r²SCAN predicts that the (011) surface of Ni4Ge3Si [P2_1/m] (spin-paired calculation) has an E_surf of 1.6 J/m2.
r²SCAN predicts that the (111) surface of SrAgAsO4 [Cmcm] (remark: perhaps lowered by a distortion) has an E_surf of 0.6 J/m2.